HSE06 on r2SCAN geometries gives an O atom (bonded to 1 In, 1 Ga and 1 Zn; to 1 In, 1 Ga and 2 Zn without the defect; 3.19 Å from the defect) at an O vacancy holding one H (charge -1; as H on metal; the missing O was bonded to 1 Ga and 2 Zn; nearest metals Ga at 1.7 Å, Zn at 1.9 Å, Zn at 2.1 Å, Ga at 3.2 Å and Ga at 3.6 Å) in InGaZnO₄ in the amorphous state (remark: such values missed their lab check; a learned potential made the glass; it may ionize in a larger cell; metals trap two of the electrons, and in HSE06 such forms are almost never as stable as charge +1) a nuclear quadrupole coupling constant C_Q of ¹⁷O of 5.59 MHz.